Computed values

SiBAsO₆ (C2) was studied in r2SCAN+rVV10, where its mean atomic volume equals 11.9 Å^3/atom.

Within DFT-r2SCAN, CoGeO₄(100) (Cmmm) is found to have an E_surf of 0.80 J/m^2.